First-principles data

Task: estimate the r²SCAN+rVV10 result for a substrate-free ZrO2 film 6 cation layers thick, cut parallel to the (110) plane of the tetragonal P42/nmc crystal (orientation given for a 3.6 × 3.6 × 5.2 Å bulk cell, top and bottom each with 1 × (O exchanged for 2 Cl) per 26 Å²) (remark: not checked against measurements; the bare film is only metastable; it may have no barrier to the lower form; only metastable).
Answer: ΔE_rxn per O exchanged for 2 Cl (clean-slab reference, HCl consumed, H2O formed, negative if favored) -1.535 eV and ionization energy shift with respect to the bare film (referenced to the bulk band edge, average of both faces) 0.92 eV